DFT results

When orthorhombic ScHTeSe in Cmc2_1 is calculated with AK13, the relative permittivity εr (electronic contribution, averaged over directions) is 6.853 and the long-wavelength index of refraction (isotropic average) is 2.618.
We ran PET-OMat-S (machine-learned potential) on trigonal HfTi3C2Se2 in P3m1 and found that its GH is 111.8 GPa, its E_Hill is 270.2 GPa, its elastic constant C11 is 292.9 GPa, its elastic constant C12 is 74.41 GPa, its elastic constant C13 is 91.93 GPa and its elastic constant C33 is 290.4 GPa.
When hexagonal PdPt2CoGe2 in P-6m2 is calculated with RPA@r²SCAN (remark: doubtful: it includes the strain energy of another functional's geometry), the ΔEf is -0.2 eV atom⁻¹.
When HgSnSeTe in P63mc (at 1.5 GPa) is calculated with r²SCAN+rVV10, the median optical transition energy is 3.100 eV.
When rhombohedral NbMoCo10 in R-3 is calculated with DFT (r2SCAN), the net magnetization is 1.1 Bohr magnetons per atom.
When monoclinic Si7C in Pm (at 2.5 GPa) is calculated with DFT (r2SCAN), the longest C bond length in the first coordination shell is 2.074 Å and the relative volume variation is -2.183 %.
We ran hybrid DFT (HSE06) on tetragonal MgCdPbHgSe4 in I-4 (at 1.5 GPa) and found that its computed Eg (direct) is 2.353 eV.
We ran DFT (PBEsol) on tetragonal Sc3Ru2Pt in P4/mmm and found that its V/N is 16 Å^3/atom.
We ran LDA (VWN) on rhombohedral TiSHCl in R3m and found that its computed Eg is 1.2 eV.
When tetragonal Ca2ZrS2Se2 in I4/mmm (at 2 GPa) is calculated with DFT (r2SCAN), the V/N is 25 Å^3/atom.
We ran DFT (PBEsol) on monoclinic SrHg2InBi in C2/m (under biaxial strain of -1% in the (010) plane) and found that its elastic strain energy is 0.727 meV/atom and its average of the two in-plane principal stresses (tension taken as positive) is -0.475 GPa.
When TaNb3AsP3 in Cm (at 15 GPa) is calculated with rSCAN, the electronic density of states near the Fermi level (within about 0.2 eV) is 0.117 states/eV per atom.